Computed values

crystal; symmetry; case; functional; remark; eigenvalue of A(²⁹Si) closest to zero [MHz]; median-magnitude eigenvalue of A(²⁹Si) [MHz]; largest-magnitude principal value of the ²⁹Si hyperfine tensor [MHz]
diamond cubic Si; Fd-3m; B on Si's site next to interstitial Fe, charge 0, spin 3/2, about C3v symmetry, nucleus: Si with 4 Si at 2.35 to 2.36 Å, 4.54 Å from the atom with the most spin, mean of 3 alike; HSE; the isotropic part lacks core polarization; -2.14; -2.25; -3.09
beta-trisilicon tetranitride; -; nearest-neighbor O_i–O_i pair, charge -1, spin 1/2, about C1 symmetry, nucleus: Si with 1 O at 1.59 Å and 3 N at 1.69 to 1.71 Å, 1.71 Å from the atom with the most spin; HSE; the isotropic part lacks core polarization; 18.9; 23.8; 25.5
4H-carborundum; -; nearest-neighbor V_C–F_C pair, 4H polytype, charge +2, spin 1/2, on the quasi-cubic site of C and the quasi-cubic site of C, about C1 symmetry, nucleus: Si with 4 C at 1.88 to 1.89 Å, 6.26 Å from the atom with the most spin; HSE; the isotropic part lacks core polarization; -13.2; -13.3; -20.2